First-principles data

At the r2SCAN+U+rVV10 level, Cu3MgV4O14 (P1) shows a r2SCAN+U full-QHA orientation-averaged linear expansion coefficient αL(300 K) of -3.0 10⁻⁶/K and a r²SCAN+U fraction of the positive part of CTE(300 K) compensated by modes with γi < 0 of 179 %. Experimentally, Fe2SiO4 (fayalite, Pnma) has a linear thermal expansion coefficient of 10.2 10⁻⁶/K (293 to 1073 K). According to r2SCAN+U, γ-Fe2SiO4 (Fd-3m) has a r2SCAN+U full-QHA orientation-averaged linear expansion coefficient αL(300 K) of 6.7 10⁻⁶/K and a r²SCAN+U fraction of the positive part of CTE(300 K) compensated by modes with γi < 0 of 0.00 %. In the lab, CoMn2O4 (spinel, I41/amd) shows a linear thermal expansion coefficient of 7 10⁻⁶/K. According to r2SCAN+U, CoMn2O4 (I41/amd) has a r2SCAN+U full-QHA orientation-averaged linear expansion coefficient αL(300 K) of 7.3 10⁻⁶/K and a r²SCAN+U fraction of the positive part of CTE(300 K) compensated by modes with γi < 0 of 1 %.